We ran DFT-r2SCAN on ZrTiNb4N6 (C2) (at 6 GPa) and found that its unit-cell parameter a is 5.455 Å, its lattice constant b is 9.151 Å, its c-axis length is 5.347 Å, its ρ_calc is 7.780 g cm⁻³, its mean distance to the closest neighbouring atom is 2.144 Å and its minimum distance from Ti to its nearest neighbors is 2.111 Å.
We ran DFT-PBE on MoSiC2 (P3m1) and found that its unit-cell parameter a is 3.126 Å, its c-axis length is 11.05 Å, its ρ_calc is 5.260 g cm⁻³ and its mean distance to the closest neighbouring atom is 1.941 Å.
When Mg5Cd3S8 (P222) (+1% uniaxial strain along [100]) is calculated with DFT-PBEsol, the unit-cell parameter a is 5.751 Å, the lattice constant b is 5.702 Å, the c-axis length is 11.40 Å, the ρ_calc is 3.177 g cm⁻³, the mean distance to the closest neighbouring atom is 2.461 Å and the minimum distance from S to its nearest neighbors is 2.445 Å.
We ran DFT-PBEsol on MgKCsSe2 (P-4m2) and found that its unit-cell parameter a is 4.839 Å, its c-axis length is 7.144 Å, its ρ_calc is 3.516 g cm⁻³ and its mean distance to the closest neighbouring atom is 2.976 Å.
When Hf2SrBaO6 (Amm2) is calculated with DFT (LDA), the unit-cell parameter a is 8.196 Å, the lattice constant b is 5.796 Å, the c-axis length is 5.796 Å, the ρ_calc is 8.177 g cm⁻³ and the mean distance to the closest neighbouring atom is 2.209 Å.
When CdZn5S6 (Cm) is calculated with DFT-PBE, the unit-cell parameter a is 20.35 Å, the lattice constant b is 3.892 Å, the c-axis length is 6.395 Å, the ρ_calc is 4.141 g cm⁻³, the mean distance to the closest neighbouring atom is 2.370 Å and the ∠(a, c) of the conventional cell is 90.07 °.
We ran DFT-PBEsol on Ni3Pd3GeSi2 (P-6) and found that its unit-cell parameter a is 6.155 Å, its c-axis length is 3.469 Å, its ρ_calc is 9.107 g cm⁻³ and its mean distance to the closest neighbouring atom is 2.371 Å.
We ran DFT (LDA) on Sn2Cu5Ag (Pm) (-1.5% [100] uniaxial strain) and found that its unit-cell parameter a is 4.756 Å, its lattice constant b is 4.301 Å, its c-axis length is 5.520 Å, its ρ_calc is 9.751 g cm⁻³, its mean distance to the closest neighbouring atom is 2.600 Å and its minimum distance from Ag to its nearest neighbors is 2.623 Å.
We ran PBE+D3(BJ) on MoTeSe (R3m) (under biaxial strain of +3% in the (0001) plane) and found that its unit-cell parameter a is 3.490 Å, its c-axis length is 19.21 Å, its ρ_calc is 7.440 g cm⁻³, its mean distance to the closest neighbouring atom is 2.614 Å, its minimum distance from Se to its nearest neighbors is 2.560 Å and its maximum first-shell bond length around selenium is 2.560 Å.
When Bi (I41/amd) is calculated with DFT (LDA), the unit-cell parameter a is 6.202 Å, the c-axis length is 3.297 Å, the ρ_calc is 10.95 g cm⁻³ and the mean distance to the closest neighbouring atom is 3.209 Å. In the lab, Bi (R-3m) shows a density of 9.747 g/cm³ (at STP).
When Co2MoTi3 (Fmm2) (+1% [100] uniaxial strain) is calculated with DFT-PBE, the unit-cell parameter a is 5.001 Å, the lattice constant b is 8.568 Å, the c-axis length is 8.085 Å, the ρ_calc is 6.853 g cm⁻³, the mean distance to the closest neighbouring atom is 2.517 Å and the minimum distance from Mo to its nearest neighbors is 2.577 Å.
We ran DFT-r2SCAN on Ti3NbO8 (C2/m) (under biaxial strain of -1.2% in the (100) plane) and found that its unit-cell parameter a is 9.466 Å, its lattice constant b is 5.900 Å, its c-axis length is 4.608 Å, its ρ_calc is 4.704 g cm⁻³, its mean distance to the closest neighbouring atom is 1.967 Å and its minimum distance from Nb to its nearest neighbors is 1.987 Å.
When Ba8As4OH2 (I4/mmm) is calculated with DFT-PBEsol (remark: doubtful), the unit-cell parameter a is 5.011 Å.
We ran DFT-r2SCAN on VTaO5 (Cmmm) (pressure: 3 GPa) and found that its unit-cell parameter a is 7.257 Å, its lattice constant b is 9.028 Å, its c-axis length is 7.155 Å, its ρ_calc is 4.419 g cm⁻³, its mean distance to the closest neighbouring atom is 1.815 Å and its minimum distance from O to its nearest neighbors is 1.763 Å.
When Ba2ZrTiO6 (P4/mmm) (+1% uniaxial strain along [110]) is calculated with DFT-PBE, the unit-cell parameter a is 4.169 Å, the c-axis length is 8.216 Å, the ρ_calc is 5.928 g cm⁻³, the mean distance to the closest neighbouring atom is 2.203 Å, the minimum distance from Ba to its nearest neighbors is 2.866 Å and the maximum first-shell bond length around barium is 2.988 Å.
We ran DFT-r2SCAN on Sn3TiS4Se4 (C2/m) and found that its unit-cell parameter a is 12.73 Å, its lattice constant b is 7.476 Å, its c-axis length is 7.511 Å, its ρ_calc is 4.785 g cm⁻³, its mean distance to the closest neighbouring atom is 2.559 Å and its ∠(a, c) of the conventional cell is 124.6 °.